First-principles data

At the the Bethe-Salpeter equation (on r2SCAN's bands) level, orthorhombic BaPdP$_2$O$_7$ (Pnma) shows a BSE binding energy of the lowest singlet exciton of 1.536 eV, an energy of the first non-dark singlet exciton relative to the lowest singlet of 1273 meV and an exciton singlet–triplet splitting of 635.9 meV. At the the Bethe-Salpeter equation (on r2SCAN's bands) level, Cs2LiCoH6 (P-3m1) shows a BSE binding energy of the lowest singlet exciton of 2.130 eV, an E(first bright exciton) − E(S$_1$) of 1620 meV, an energy of the first non-dark singlet exciton relative to the lowest singlet of 1620 meV, a first bright exciton's total oscillator strength of 0.14 per nm³, a f$_{osc}$ (first bright exciton, optimal polarization) of 0.4 per nm³ and an exciton singlet–triplet splitting of 471.7 meV.